Calculated properties

Task: estimate the LDA result for Cu2InAlO4 in P2/m (at 3 GPa).
Answer: mh* (harmonic average over directions) 1.063 m₀

Task: estimate the GGA-PBEsol result for rhombohedral Al4CdSSb4 in R3m.
Answer: mh* (harmonic average over directions) 0.190 m₀

Task: estimate the GGA-PBEsol result for tetragonal CuOScTe in P4/nmm.
Answer: mh* (harmonic average over directions) 0.402 m₀

Q: What does r²SCAN give for KRb3Na2Ir2Br12 in Cm (remark: doubtful)?
A: The mh* (harmonic average over directions) is 2.646 m₀.

Q: What does GGA-PBEsol give for SrPdSb2O6 in R3 (on the lattice of SrPdBi2O6) (remark: doubtful)?
A: The mh* (harmonic average over directions) is 5.509 m₀.

Task: estimate the r²SCAN result for tetragonal B2PbTe4 in I422.
Answer: mh* (harmonic average over directions) 0.342 m₀, Voigt–Reuss–Hill shear modulus 19.11 GPa, polycrystalline Young's modulus (Hill) 48.60 GPa, C11 48.69 GPa and C12 27.56 GPa

Task: estimate the r²SCAN result for rhombohedral BaBe2F8Na2 in R-3m (remark: doubtful).
Answer: mh* (harmonic average over directions) 3.933 m₀

Task: estimate the r2SCAN-L result for trigonal Lu6O6S2Se in P-31m.
Answer: mh* (harmonic average over directions) 0.850 m₀

Q: What does rev-vdW-DF2 give for monoclinic arsenic monosulfide in C2/c (at p = 1.5 GPa)?
A: The mh* (harmonic average over directions) is 0.622 m₀.

Task: estimate the r2SCAN+D3(BJ) result for triclinic C10H4N2S2 in P-1 (+0.5% (010) biaxial strain).
Answer: mh* (harmonic average over directions) 1.803 m₀, ΔE vs. the undeformed cell 0.028 meV per atom and half-trace of the in-plane stress tensor (compression negative) 0.099 GPa

Task: estimate the MGGAC result for triclinic C2ClNO in P-1 (at p = 1 GPa) (remark: doubtful).
Answer: mh* (harmonic average over directions) 4.682 m₀

Q: What does GGA-PBEsol give for orthorhombic Al2MgSe4 in Ama2?
A: The mh* (harmonic average over directions) is 0.782 m₀ and the configurational energy (I-4 ordering taken as zero) is 36.45 meV per atom.